Computed values

When Au on Si's site next to In on Si's site in diamond cubic Si (space group Fd-3m) (charge -1, spin 1/2, about Cs symmetry, nucleus: Si with 4 Si at 2.32 to 2.36 Å, 4.7 Å from the atom with the most spin, mean of 2 alike) is calculated with PBEsol on HSE06 geometries (remark: the isotropic part lacks core polarization), the isotropic ²⁹Si hyperfine coupling a is -14.5 MHz and the axial ²⁹Si hyperfine coupling b (A∥ = a + 2b) is -2.23 MHz. We ran DD-PBE0 on HSE06 geometries on vanadium at an interstitial site in zinc blende SiGe (an ordered alloy, charge +2, spin 3/2, about Td symmetry, nucleus: Si with 4 Ge at 2.39 to 2.47 Å and 1 V at 2.51 Å, 2.51 Å from the atom with the most spin, mean of 4 alike) (remark: the isotropic part lacks core polarization) and found that its isotropic ²⁹Si hyperfine coupling a is 12.8 MHz and its axial ²⁹Si hyperfine coupling b (A∥ = a + 2b) is 0.02 MHz. We ran DD-PBE0 on HSE06 geometries on B on C's site next to vanadium (V, which isn't a vacancy) on Si's site in 4H-SiC (space group P63mc) (4H polytype, charge -1, spin 1/2, on the quasi-cubic site of C and the quasi-cubic site of Si, about Cs symmetry, nucleus: Si with 4 C at 1.86 to 1.89 Å, 3.11 Å from the atom with the most spin, mean of 2 alike) (remark: a mean over unlike nuclei or directions; sensitive to the k-mesh; the isotropic part lacks core polarization) and found that its isotropic ²⁹Si hyperfine coupling a is -35.0 MHz and its axial ²⁹Si hyperfine coupling b (A∥ = a + 2b) is -1.57 MHz. We ran PBEsol on HSE06 geometries on C on Si's site next to Mg on Si's site in β-Si3N4 (space group P63/m) (charge -1, spin 1/2, about C1 symmetry, nucleus: Si with 4 N at 1.70 to 1.75 Å, 1.7 Å from the atom with the most spin) (remark: the isotropic part lacks core polarization) and found that its isotropic ²⁹Si hyperfine coupling a is 20.4 MHz and its axial ²⁹Si hyperfine coupling b (A∥ = a + 2b) is -1.08 MHz. When a Re-for-Si substitution (Re$_{\mathrm{Si}}$) in α-quartz SiO$_{2}$ (charge 0, spin 1/2, about C2 symmetry, nucleus: Si with 4 O at 1.61 to 1.62 Å, 3.11 Å from the atom with the most spin, mean of 2 alike) is calculated with DD-PBE0 on HSE06 geometries (remark: the isotropic part lacks core polarization), the isotropic ²⁹Si hyperfine coupling a is -19.0 MHz and the axial ²⁹Si hyperfine coupling b (A∥ = a + 2b) is -1.71 MHz. We ran r2SCAN on HSE06 geometries on a Bi-for-Si substitution (Bi$_{\mathrm{Si}}$) in sinoite (Si$_{2}$N$_{2}$O) (charge 0, spin 1/2, about C1 symmetry, nucleus: Si with 1 O at 1.63 Å and 3 N at 1.72 to 1.73 Å, 1.63 Å from the atom with the most spin) (remark: the isotropic part lacks core polarization) and found that its isotropic ²⁹Si hyperfine coupling a is 15.1 MHz and its axial ²⁹Si hyperfine coupling b (A∥ = a + 2b) is -0.87 MHz.